## amorphous WO$_{3}$ with an OH density of 4.1 nm⁻², as a model of native W oxide, reaction O-H* + MoCl5 → O-MoCl4* + HCl at a full inhibitor layer of bis(dimethylamino)dimethylsilane (bound by SiMe2(NMe2)2 + 2 H* → SiC4H13N* + C2H7N; 2.0 per nm²), less one molecule per cell,, cell footprint 1.46 nm², gas pressure set to 10 Pa
transition-state theory on HSE06-D3(BJ)//r²SCAN+rVV10 results
remark: not checked against measurements; a product has no bond to the surface, and might desorb; a structure isn't fully relaxed; a surface atom is drawn up, over an unknown barrier; from a constrained structure, not a true saddle; one patch of a glass that a learned potential made; with estimated vibrations
log10 of the rate constant of the reverse reaction in s⁻¹ at 400 °C: 10.3